Calculated properties

Ga4SrBa (F-43m) was studied in DFT (PBEsol), where its compression modulus equals 46 GPa.
Within PET-OMAD-S (machine-learned potential), AuSr2Ge (Amm2) is found to have a compression modulus of 40 GPa.
BeCu2SnTe4 (I-4) was studied in DFT (PBEsol), where its compression modulus equals 56 GPa.
Within DFT (PBEsol), CuWTi (P4/nmm) is found to have a compression modulus of 198 GPa.
AgCuCdGeS4 (I-4) was studied in PET-OMAD-S+D3(BJ) (machine-learned potential), where its compression modulus equals 78 GPa.
Within PET-MAD-S 1.6 (machine-learned potential), Sn2SrCs2Se2S2 (C2/m) is found to have a compression modulus of 21 GPa.
MnVCs2F6 (Fm-3m) was studied in DFT (PBEsol), where its compression modulus equals 73 GPa.
Within HSE06 hybrid DFT, Mn3Ta2Si (R-3m) (remark: doubtful) is found to have a compression modulus of 142 GPa.
Within MACE-MPA-0 (machine-learned potential), CuLa2LiO2Se2 (P-4m2) is found to have a compression modulus of 69 GPa.
Within DFT (PBEsol), SnAgCsCl6 (P312) is found to have a compression modulus of 14 GPa.
Within DFT (PBEsol), Sn2CdBeSb4 (I-42m) is found to have a compression modulus of 47 GPa.
Within MACE-MPA-0 (machine-learned potential), Sr2PdPtSb2 (Pc) is found to have a compression modulus of 58 GPa.